Computed values

Compound, Space group, Theory, Lowest optical phonon frequency at Γ (imaginary shown as negative) [cm-1]
Mo₂Ni₂Si₃Ge, P4mm, PET-OMat-S (machine-learned potential), 43.17